Simulation summary

Compound  Symmetry  Case  Method  Result  measured
AsF40Sb7  P-1  -  rev-vdW-DF2  ρ_calc 3.97 g/cm3; ΔE vs. competing phases 4 meV atom⁻¹  -
CaTaN2  R-3m  compare: mixture  PBEsol against the same mixture relaxed again  PBEsol energy relative to the mixture of competing phases -46 meV atom⁻¹  -
S3Ta  C2/m  -  r²SCAN+D4  ρ_calc 5.80 g/cm3; ΔE vs. competing phases -54 meV atom⁻¹; DOS(E_F) 0.10 per eV per atom  S3Ta (phase not stated): density 5.959 g/cm³ (x-ray)
Ba2HfS4  I4/mmm  -  r2SCAN meta-GGA  electronic contribution to the dielectric constant from r2SCAN 6.15  -